Calculated properties

AlN (space group P63mc), cleavage through a sheet of C on Al sites in the (10-10) plane, wurtzite structure, 1.62 C per nm² or 1 per 4 primitive cells of the plane, neutral cell, cut between atomic planes 1.79 Å apart, with Al and N outermost on both sides by r2SCAN (remark: not checked against measurements; may depend on the slab's thickness) -> change in relaxed cleavage energy per carbon atom (energy of segregation from the crystal to the cleaved surface, negative means embrittlement) -3.75 eV, relative change in relaxed W_sep vs. the pure crystal -20.1 %, relaxed W_sep (total for the two surfaces) 3.87 J/m²